Relaxed structures from a DFT study of Ag on Si's site in SiC (P63mc); 4H polytype, on the hexagonal site of Si

They can include metastable forms, forms that only their symmetry keeps from distorting, and reference structures, such as a clean host or a free molecule. Many lattices were held, and may come from another functional. Learned potentials proposed many of the starting structures, and made any amorphous part.

A supercell with the defect (1 Ag, 80 C and 79 Si atoms, charge -1, net moment 2 μB), relaxed in HSE06:
160
Lattice="-6.1558 10.6622 0 7.6948 -2.6655 -10.0772 -12.3116 -5.3311 0" pbc="T T T"
Si -4.605 2.67 -10.037
Si -1.55 2.671 -10.035
Si -3.077 5.312 -10.038
C -6.157 -5.33 -8.195
C -3.074 -5.331 -8.195
C -7.696 -2.665 -8.192
C -4.615 -2.661 -8.195
C -1.535 -2.663 -8.192
C 1.541 -2.664 -8.185
C 4.616 -2.667 -8.193
C -9.235 0 -8.187
C -6.165 0.001 -8.195
C -3.072 0.007 -8.195
C 0.003 0.001 -8.183
C 3.074 0.002 -8.195
C -10.775 2.664 -8.191
C -7.699 2.659 -8.194
C 1.543 2.664 -8.182
C -6.148 5.333 -8.195
C -0.001 5.331 -8.184
C -4.642 2.651 -8.143
C -1.512 2.653 -8.14
C -3.076 5.357 -8.144
Si -4.616 -6.221 -7.565
Si -6.156 -3.551 -7.566
Si -3.075 -3.552 -7.567
Si 0.001 -3.556 -7.56
Si -7.696 -0.89 -7.56
Si -4.618 -0.874 -7.577
Si -1.54 -0.886 -7.559
Si 1.537 -0.89 -7.558
Si 4.609 -0.893 -7.574
Si -9.237 1.778 -7.559
Si 3.079 1.776 -7.559
Si -7.684 4.437 -7.575
Si 1.536 4.442 -7.556
Si -0.003 7.108 -7.558
Si -6.167 1.772 -7.542
Si -3.077 1.782 -7.548
Si 0.009 1.772 -7.535
Si -4.613 4.441 -7.549
Si -1.54 4.441 -7.546
Si -3.078 7.115 -7.539
C -7.714 -6.228 -5.698
C -9.233 -3.555 -5.662
C -6.159 -3.55 -5.678
C -3.077 -3.551 -5.679
C -10.774 -0.889 -5.659
C -7.698 -0.89 -5.663
C -4.62 -0.864 -5.701
C -1.543 -0.887 -5.662
C 1.532 -0.89 -5.662
C -12.315 1.779 -5.661
C -9.239 1.778 -5.662
C -6.167 1.773 -5.651
C -3.077 1.781 -5.653
C -10.774 4.441 -5.677
C -7.678 4.432 -5.698
C -4.616 4.443 -5.653
C -6.159 7.107 -5.663
C 0.008 1.773 -5.643
C -1.536 4.446 -5.65
C -3.082 7.114 -5.648
Si -6.169 -5.335 -5.07
Si -4.617 -2.646 -5.075
Si -9.221 5.326 -5.072
Si -10.768 -2.666 -5.032
Si -7.69 -2.668 -5.04
Si -1.544 -2.667 -5.04
Si -12.311 0.004 -5.035
Si -9.233 0.002 -5.038
Si -6.156 0 -5.041
Si -3.082 0.004 -5.041
Si -0.003 -0.002 -5.032
Si 3.076 -0.003 -5.043
Si -10.775 2.673 -5.039
Si -7.697 2.669 -5.04
Si -4.621 2.665 -5.038
Si -1.536 2.668 -5.034
Si -6.156 5.329 -5.041
Si -3.078 5.334 -5.035
Si -4.621 7.998 -5.035
Si -1.543 8.002 -5.038
C -4.615 -2.444 -3.261
C -12.507 5.22 -3.257
C -9.04 5.224 -3.257
C -9.262 -5.332 -3.151
C -6.163 0.016 -3.15
C -10.771 -2.663 -3.144
C -7.696 -2.665 -3.149
C -12.307 0.003 -3.146
C -9.234 0.001 -3.148
C -3.067 0.023 -3.15
C -0.008 -0.001 -3.145
C -13.864 2.647 -3.148
C -10.774 2.668 -3.148
C -7.685 2.654 -3.149
C -4.615 2.667 -3.147
C -1.533 2.674 -3.145
C -6.13 5.332 -3.149
C -3.073 5.328 -3.146
C -7.695 7.998 -3.15
C -4.621 7.996 -3.146
Si -10.784 -4.442 -2.519
Si -7.712 -4.446 -2.519
Si -12.307 -1.771 -2.519
Si -9.23 -1.776 -2.518
Si -6.157 -1.768 -2.518
Si -3.073 -1.761 -2.521
Si -13.851 0.883 -2.519
Si -10.77 0.894 -2.519
Si -7.694 0.89 -2.517
Si -4.616 0.891 -2.52
Si -1.537 0.899 -2.518
Si -12.322 3.545 -2.517
Si -9.227 3.549 -2.515
Si -15.393 3.554 -2.522
Si -6.153 3.557 -2.52
Si -3.077 3.554 -2.52
Ag -10.778 6.217 -2.479
Si -7.677 6.219 -2.517
Si -4.606 6.22 -2.518
Si -6.16 8.884 -2.517
C -10.774 -4.443 -0.624
C -12.309 -1.775 -0.625
C -9.229 -1.777 -0.623
C -6.147 -1.78 -0.622
C -13.85 0.888 -0.624
C -10.769 0.892 -0.624
C -7.691 0.889 -0.621
C -4.616 0.889 -0.623
C -1.539 0.889 -0.623
C -15.393 3.553 -0.627
C -12.313 3.558 -0.619
C -9.229 3.56 -0.619
C -6.155 3.555 -0.623
C -3.077 3.554 -0.624
C -13.848 6.215 -0.621
C -7.696 6.216 -0.618
C -4.616 6.219 -0.621
C -9.238 8.881 -0.623
C -6.158 8.883 -0.621
C -10.77 6.216 -0.349
Si -10.77 -2.666 -0.005
Si -7.684 -2.67 -0.007
Si -12.309 0.002 -0.005
Si -9.231 0.001 -0.003
Si -6.153 -0.007 -0.001
Si -3.081 -0.009 -0.005
Si -0.002 -0.003 -0.003
Si -13.852 2.669 -0.006
Si -10.77 2.676 -0.006
Si -7.697 2.669 0
Si -4.62 2.665 -0.005
Si -1.538 2.665 -0.004
Si -15.387 5.328 -0.005
Si -6.161 5.331 0.001
Si -3.079 5.331 -0.003
Si -7.704 7.991 -0.002
Si -4.619 7.996 -0.002

A supercell with the defect (1 Ag, 80 C and 79 Si atoms, charge -1), relaxed in HSE06:
160
Lattice="-6.1558 10.6622 0 7.6948 -2.6655 -10.0772 -12.3116 -5.3311 0" pbc="T T T"
Si 0.003 -0.002 -10.073
Si -4.598 2.671 -10.057
Si 1.546 2.664 -10.072
Si -0.002 5.327 -10.076
Si -1.527 2.667 -10.035
Si -3.066 5.316 -10.047
C -6.158 -5.331 -8.194
C -3.076 -5.331 -8.191
C -7.695 -2.664 -8.193
C -4.616 -2.661 -8.193
C -1.537 -2.665 -8.189
C 1.541 -2.667 -8.186
C 4.616 -2.67 -8.196
C -9.235 0.001 -8.187
C -6.162 0.003 -8.198
C -3.073 0.006 -8.195
C 0.004 -0.002 -8.181
C 3.072 0.001 -8.198
C -10.774 2.666 -8.189
C -7.697 2.663 -8.193
C -4.63 2.656 -8.157
C 1.546 2.663 -8.18
C -6.151 5.331 -8.194
C 0.001 5.331 -8.183
C -3.074 5.351 -8.152
C -1.507 2.651 -8.141
Si -4.619 -6.219 -7.558
Si -6.159 -3.553 -7.566
Si -3.078 -3.553 -7.562
Si 0.001 -3.557 -7.559
Si -7.695 -0.888 -7.561
Si -4.618 -0.875 -7.577
Si -1.54 -0.888 -7.558
Si 1.538 -0.893 -7.557
Si 4.605 -0.896 -7.576
Si -9.236 1.779 -7.558
Si -3.073 1.781 -7.551
Si 3.081 1.774 -7.558
Si -7.688 4.439 -7.569
Si -4.613 4.441 -7.553
Si 1.539 4.441 -7.555
Si -0.003 7.109 -7.557
Si -6.162 1.775 -7.55
Si 0.013 1.769 -7.534
Si -1.538 4.439 -7.548
Si -3.078 7.112 -7.543
C -7.724 -6.232 -5.709
C -9.236 -3.556 -5.662
C -6.168 -3.551 -5.681
C -3.083 -3.552 -5.669
C -10.775 -0.889 -5.659
C -7.7 -0.887 -5.665
C -4.622 -0.866 -5.697
C -1.546 -0.89 -5.661
C 1.528 -0.892 -5.663
C -12.316 1.78 -5.66
C -9.239 1.78 -5.662
C -6.164 1.776 -5.657
C -3.077 1.779 -5.655
C -10.781 4.445 -5.668
C -7.684 4.436 -5.683
C -4.617 4.442 -5.656
C -1.537 4.444 -5.652
C -6.161 7.106 -5.662
C -3.084 7.11 -5.652
C 0.007 1.771 -5.643
Si -6.189 -5.337 -5.06
Si -4.63 -2.651 -5.078
Si -9.232 5.329 -5.057
Si -10.77 -2.667 -5.032
Si -7.696 -2.666 -5.041
Si -1.545 -2.668 -5.037
Si -12.311 0.005 -5.035
Si -9.235 0.004 -5.038
Si -6.159 0.002 -5.043
Si -3.084 0.003 -5.041
Si -0.005 -0.005 -5.032
Si 3.071 -0.006 -5.042
Si -10.776 2.676 -5.036
Si -7.698 2.667 -5.038
Si -4.619 2.665 -5.039
Si -1.536 2.666 -5.035
Si -6.154 5.329 -5.037
Si -3.078 5.332 -5.036
Si -4.622 7.996 -5.035
Si -1.547 8.004 -5.039
C -4.623 -2.438 -3.256
C -12.522 5.233 -3.266
C -9.28 -5.33 -3.151
C -7.706 -2.663 -3.152
C -6.166 0.017 -3.151
C -3.072 0.018 -3.15
C -9.016 5.223 -3.224
C -10.777 -2.663 -3.144
C -12.308 0.004 -3.147
C -9.238 0.003 -3.147
C -0.015 -0.002 -3.144
C -13.868 2.644 -3.149
C -10.776 2.674 -3.146
C -7.683 2.651 -3.149
C -4.614 2.664 -3.148
C -1.535 2.672 -3.146
C -6.12 5.331 -3.147
C -3.07 5.324 -3.147
C -7.695 7.994 -3.146
C -4.623 7.995 -3.146
Si -7.717 -4.455 -2.537
Si -10.791 -4.443 -2.52
Si -12.31 -1.77 -2.519
Si -9.236 -1.775 -2.519
Si -6.172 -1.768 -2.519
Si -3.072 -1.767 -2.517
Si -13.851 0.885 -2.521
Si -10.773 0.899 -2.519
Si -7.697 0.888 -2.516
Si -4.617 0.888 -2.521
Si -1.541 0.897 -2.519
Si -9.224 3.54 -2.504
Si -15.395 3.557 -2.525
Si -12.333 3.567 -2.534
Si -6.15 3.555 -2.519
Si -3.076 3.553 -2.52
Ag -10.802 6.207 -2.499
Si -7.659 6.22 -2.502
Si -4.599 6.22 -2.518
Si -6.159 8.885 -2.516
C -10.774 -4.442 -0.623
C -12.309 -1.775 -0.624
C -9.23 -1.777 -0.623
C -6.145 -1.783 -0.623
C -13.847 0.889 -0.624
C -10.768 0.892 -0.623
C -7.69 0.885 -0.619
C -4.615 0.887 -0.624
C -1.538 0.889 -0.623
C -15.391 3.555 -0.628
C -12.31 3.56 -0.628
C -9.222 3.554 -0.613
C -6.153 3.554 -0.623
C -3.076 3.554 -0.624
C -13.845 6.216 -0.629
C -7.68 6.216 -0.61
C -4.609 6.22 -0.621
C -9.231 8.883 -0.623
C -6.155 8.885 -0.62
C -10.737 6.217 -0.371
Si -10.771 -2.666 -0.003
Si -7.686 -2.673 -0.009
Si -15.386 0.001 -0.003
Si -12.308 0.003 -0.004
Si -9.232 -0.001 -0.002
Si -6.152 -0.01 -0.001
Si -3.079 -0.008 -0.005
Si -0.001 -0.001 -0.001
Si -13.848 2.672 -0.01
Si -10.771 2.675 -0.008
Si -4.618 2.664 -0.006
Si -1.538 2.665 -0.003
Si -15.383 5.331 -0.007
Si -4.615 7.998 -0.002
